Simulation summary

| compound | method | remark | result |
|---|---|---|---|
| a single Fe adatom at a B step (with a triangular microfacet) of Hf(0001) | DFT-PBEsol | the same calculation in r2SCAN+rVV10 missed its lab check on barriers; the adatom is metastable, as it's lower once it enters or rearranges the surface; functionals disagree on its spin | hopping activation energy along the base of the step 0.096 eV; Ehrlich–Schwoebel barrier for hopping (step-descent saddle energy minus terrace saddle energy) 1.042 eV; exchange barrier for interlayer transport down the step, measured from the upper-edge site 0.319 eV; E$_{ES}$ (exchange), descent saddle relative to terrace saddle -0.139 eV |
| single antimony adatom at a close-packed step of Ta(110) | r²SCAN+rVV10 | this method missed its lab check on barriers; the slab's magnetism may be an artefact | hopping activation energy along the base of the step 0.650 eV |
| lone vanadium adatom at a close-packed V(110) step | r²SCAN+rVV10 | this method missed its lab check on barriers; the program warned about an electronic state; functionals disagree on its spin | hopping activation energy along the base of the step 0.205 eV |